First-principles data

## Sn₂CuRh₂ in Pmma
r2SCAN meta-GGA results
spectral reflectance R(λ) at 450 nm: 41 %
spectral reflectance R(λ) at 550 nm: 44 %
spectral reflectance R(λ) at 633 nm: 47 %
spectral reflectance R(λ) at 650 nm: 49 %

## SmTiGe in P4/nmm
r2SCAN meta-GGA results
Re εr at 633 nm wavelength: 11
imaginary part of the dielectric function at 633 nm: 17

## SrZnPdF6 in P312
r2SCAN meta-GGA results
avg. Bader vol. (Sr): 17.8 Å³
avg. Bader vol. (Zn): 8.5 Å³
avg. Bader vol. (Pd): 15.2 Å³
avg. Bader vol. (F): 15.6 Å³

## vanadium pentoxide in C2/m
r2SCAN+rVV10 results
electron occupation of the 3d subshell per vanadium atom: 2.9
occupied V 3d band center relative to the valence band maximum: -3.40 eV
electron occupation of the 2p subshell per oxygen atom: 4.7
occupied O 2p band center relative to the valence band maximum: -2.49 eV